First-principles data

When FeSi2 [P4/mmm] is calculated with LDA, the formation energy is -0.55 eV/atom. In the lab, it shows a formation enthalpy of -0.269 eV/atom (tetragonal).
When MoSe2F [R-3m] is calculated with HSE (remark: doubtful: it includes the strain energy of another functional's geometry), the formation energy is -0.45 eV/atom.
We ran r²SCAN on cubic dipalladium silicide (Pd₂Si) [Fm-3m] and found that its formation energy is -0.62 eV/atom. Measurements on Pd2Si (P-62m) find a formation enthalpy of -240 kJ/mol, or -0.828 eV/atom (298 K).
We ran mBEEF on rhombohedral barium zinc oxide (BaZnO₂) [R-3m] (remark: doubtful: it includes the strain energy of another functional's geometry) and found that its formation energy is -2.19 eV/atom.
When cubic Ti₃Zn [Pm-3m] is calculated with r²SCAN, the formation energy is -0.12 eV/atom.
We ran LDA on Rh3Pt [I4/mmm] (remark: doubtful: it includes the strain energy of another functional's geometry) and found that its formation energy is 0.01 eV/atom.
We ran r²SCAN on CaCoAuSiGe [P-4m2] (2 + 2 superlattice) (remark: doubtful) and found that its formation energy is -0.43 eV/atom.
We ran GGA-PBEsol on orthorhombic TiMnV₄Mo₂ [Pmmn] (2/2 SL) and found that its formation energy is -0.08 eV/atom.